HSE06//r²SCAN+rVV10 run on initially bare m-HfO2(-111) after adsorption of 5.3 HCl/nm², surface unit cell of 1.31 nm² (remark: a rebuilt layer, which a real surface needn't reach) finished: VBM of the upper half of the slab vs. vacuum = -8.20 eV, lowest unoccupied eigenvalue of the upper half of the slab, aligned to the vacuum level = -2.76 eV